Computed values

LiCaSb in Pnma, (001) face, thickness t = 8.2 Å; hybrid DFT (HSE06); optical absorption of the free-standing film at λ = 589 nm 8.252 %; optical absorption of the free-standing film at λ = 193 nm 10.27 %
PtS₂ in P6₃mc, atomically thin sheet, 4-layer-thick film; r2SCAN+D3(BJ); optical absorption of the free-standing film at λ = 589 nm 24.92 %; optical absorption of the free-standing film at λ = 193 nm 14.22 %
WMoS2Te2 in Pm, sheet, 1 layer; r2SCAN+rVV10; optical absorption of the free-standing film at λ = 589 nm 12.09 %; optical absorption of the free-standing film at λ = 193 nm 13.96 %
CaPS₃ in C2/m, atomically thin sheet, 1L; MS-B86bl; optical absorption of the free-standing film at λ = 589 nm 0.000 %; optical absorption of the free-standing film at λ = 193 nm 13.40 %
HgPH₃ in P2₁/m, atomically thin sheet, 1L; hybrid DFT (HSE06); optical absorption of the free-standing film at λ = 589 nm 0.000 %; optical absorption of the free-standing film at λ = 193 nm 7.488 %
SnPtS₂Se₂ in C2/m, atomically thin sheet, 2-layer-thick film; rSCAN; optical absorption of the free-standing film at λ = 589 nm 10.29 %; optical absorption of the free-standing film at λ = 193 nm 22.91 %
PbSnO₃ in C2/m, (100) face, thickness t = 18.8 Å; hybrid DFT (HSE06); optical absorption of the free-standing film at λ = 589 nm 0.000 %; optical absorption of the free-standing film at λ = 193 nm 20.11 %
L-Mg₂NF, (001) face, thickness t = 10.0 Å; DFT (r2SCAN); optical absorption of the free-standing film at λ = 589 nm 0.000 %; optical absorption of the free-standing film at λ = 193 nm 7.522 %